Computed values

At the r²SCAN+rVV10 level, iron-doped wurtzite GaN (16.7% of cation sites) (fully relaxed, single Ga$_{40}$Fe$_{8}$N$_{48}$ SQS) (remark: an electronic state is unsure) shows a crystallographic density of 5.935 g/cm3, an effective polar phonon frequency (⊥ c) of 545 cm^-1 and an effective polar phonon frequency along c of 520 cm^-1.